DFT results

AlCpCl2 adsorbed on Al/Rh-terminated RhAl(110)
functional: rev-vdW-DF2
remark: this method missed its lab check on binding energies
harmonic free energy of adsorption at 10 Pa and 200 °C: -1.25 eV
harmonic free energy of adsorption at 10 Pa and 300 °C: -0.95 eV
harmonic free energy of adsorption at 10 Pa and 400 °C: -0.66 eV

EtCpH* on Rh(111), EtCpH: 1-ethylcyclopentadiene
functional: rev-vdW-DF2
remark: this method missed its lab check on binding energies
harmonic free energy of adsorption at 10 Pa and 200 °C: -1.02 eV
harmonic free energy of adsorption at 10 Pa and 300 °C: -0.72 eV
harmonic free energy of adsorption at 10 Pa and 400 °C: -0.43 eV

MoO2Br2 adsorbed on Si-terminated hexagonal MoSi2(10-11)
functional: optB88-vdW//rev-vdW-DF2
remark: the same calculation in rev-vdW-DF2 missed its lab check on binding energies
harmonic free energy of adsorption at 10 Pa and 200 °C: -1.96 eV
harmonic free energy of adsorption at 10 Pa and 300 °C: -1.66 eV
harmonic free energy of adsorption at 10 Pa and 400 °C: -1.38 eV

CH3F adsorbed on Mo(110)
functional: rev-vdW-DF2
remark: this method missed its lab check on binding energies
harmonic free energy of adsorption at 10 Pa and 200 °C: 0.70 eV
harmonic free energy of adsorption at 10 Pa and 300 °C: 0.91 eV
harmonic free energy of adsorption at 10 Pa and 400 °C: 1.11 eV